DFT results

Task: estimate the B3PW91 result for ordered Rb0.5Li0.5I (Cmcm).
Answer: theoretical minimum direct energy gap 5.177 eV

Task: estimate the r²SCAN result for MgSnSSe (C2/m).
Answer: maximum phonon frequency at Γ (simulation cell) 341.6 cm⁻¹

Q: What does PBEsol give for Al4PAs2Sb (I-42m)?
A: The lowest zone-centre optic mode frequency (negative when imaginary) is 84.64 cm⁻¹.

Task: estimate the PBEsol result for CdCuOS (P4/nmm) (+0.75% equibiaxial strain in (100)).
Answer: density of states N(E) averaged over approximately EF ± 0.2 eV 0.309 states/eV per atom, E_strained − E_unstrained 0.570 meV atom⁻¹ and average in-plane stress (tensile positive) 0.821 GPa